First-principles data

near-interfacial H_i defect in the a-Al$_{2}$O$_{3}$/single-layer WSe$_{2}$ heterostructure, depth of 4.8 Å in amorphous Al$_{2}$O$_{3}$ from interface 1, 1 O neighbor(s) in charge state +1, 2 Al neighbor(s) in charge state -1; HSE06+D3(BJ) (remark: one site in one model; includes a wider rearrangement of the stack; its depth differs with its charge; this method missed its lab check); transition level above valence band of monolayer WSe2 (+1/-1) 1.56 eV; transition level below conduction band of monolayer WSe2 (+1/-1) 0.19 eV; transition level above valence band of amorphous Al2O3 (+1/-1) 3.88 eV; transition level below conduction band of amorphous Al2O3 (+1/-1) 1.55 eV